Computed values

[LC-ωPBE] YTlSSe (P-6m2), -3.6% uniaxial strain along [0001], other dimensions held (remark: without LO-TO splitting): maximum zone-center phonon frequency (no LO-TO splitting) = 313 cm⁻¹
[rVV10] Ta2TiIr (Fm-3m) (remark: without LO-TO splitting): maximum zone-center phonon frequency (no LO-TO splitting) = 262 cm⁻¹